Bi4MgS7 (space group Cm), neutral Bi vacancy | r2SCAN+rVV10 | change of the net moment by a vacancy: 1 μB
AuReN₂ (space group P4₂/mmc) | r2SCAN meta-GGA | formation energy: 0.36 eV/atom
Hf₂BBi (space group P6₃/mmc) | r2SCAN+rVV10 | mean surface energy of the equilibrium shape: 1.69 J/m² | share of the equilibrium shape on its main form of face: 30 % | flatness of the equilibrium shape: 1.18 | elongation of the equilibrium shape: 1 | sphericity of the equilibrium shape: 0.94 | formation energy of a 5 nm particle: -0.330 eV per atom
FeTe (iron monotelluride) (space group Cmme) | r2SCAN meta-GGA | largest atomic moment: 3.10 μB | magnetisation: 0.00 T; vs measured: FeTe (P4/nmm): ordered moment 2 μB (for Fe, approximate, slightly off-stoichiometric)
Er₆Cu₂Al (space group Immm), (0 1 1)-oriented surface | r2SCAN meta-GGA | work function: 3.35 eV
CaAl (space group Pnma) | r2SCAN with the RPA's correction | mean energy of a set of vacancies with the RPA's correction: 1.64 eV
LiSr₄AgAs₂Te₂ (space group Pmmn) | a fit to the RPA's screening (on r2SCAN's bands) | inverse range of the screening: 1.17 Å⁻¹
La₂Te₂S (space group R3̄m) | HSE06+D3 | formation energy: -1.82 eV/atom
AgHgVO₄ (space group P2₁/c), (0 1 1)-oriented surface | r2SCAN meta-GGA | surface energy: 0.50 J/m2
CsThCuPo₃ (space group Pnma) | r2SCAN+rVV10 | net magnetic moment: 0.00 μB/atom
Ca2Nb3Ge4 (space group Pnma) | r2SCAN meta-GGA | net magnetic moment: 0.00 μB/atom
Mn₂Fe₃Co₄Pd₉ (space group P4/mmm), (1 0 9)-oriented surface | r2SCAN meta-GGA | surface energy: 1.94 J/m2